When a germanium adatom on iridium (100) is calculated with r²SCAN+rVV10, the nearest Ir neighbor distance in the transition-state geometry of the most favorable hop is 2.41 Å, the height above the topmost atom of the clean surface at the saddle point of the lowest-barrier hop is 2.02 Å, the q_Bader at the saddle point of the easiest hop is 0.53 e and the magnitude of the adatom's Hirshfeld magnetic moment (spin only) at the easiest hop's transition state is 0.00 μ_B.